Calculated properties

formula	symmetry	method	result
O6Si2W	C2/c, monoclinic	r2SCAN+U	Vzz at the W nucleus -30.1 ×10²¹ V/m²; EFG asymmetry parameter η at the W site 0.18; Vzz at the Si nucleus 2.98 ×10²¹ V/m²; EFG asymmetry parameter η at the Si site 0.41
BaSr2GaO (barium strontium gallium oxide)	P4/mmm, tetragonal	r2SCAN+rVV10	Vzz at the O nucleus -0.74 ×10²¹ V/m²; EFG asymmetry parameter η at the O site 0.12; modulus of the oxygen nuclear quadrupole coupling e²Qq/h 0.459 MHz; frequency of the uppermost O NQR line 0.137 MHz
Ca2InGaO5 (calcium indium gallium oxide)	Cmc21, orthorhombic	r2SCAN	occupation n_4p per Ga atom 0.8; centroid of the occupied Ga 4p PDOS (E_VBM = 0) -3.16 eV; occupation n_2p per O atom 5.1; centroid of the occupied O 2p PDOS (E_VBM = 0) -1.74 eV
Y2Ru2Al intermetallic	Immm, orthorhombic	r2SCAN	absorption cross section per unit volume of a small sphere in water from 400 to 700 nm 14 μm²/μm³; absorption cross section per unit volume of a small sphere in water from 700 to 1350 nm 5.1 μm²/μm³